DFT results

Within PET-OMat-S (machine-learned potential), delta′-Ti2N (I41/amd) (-1.5% biaxial strain in the (100) plane) is found to have a strain energy E<sub>s</sub> of 6.454 meV per atom and an average in-plane stress (tensile positive) of -5.537 GPa.
Within PET-OMat-S (machine-learned potential), fcc cobalt ((001) plane strained biaxially by +2.4%) is found to have a strain energy E<sub>s</sub> of 8.182 meV per atom and an average in-plane stress (tensile positive) of 4.644 GPa.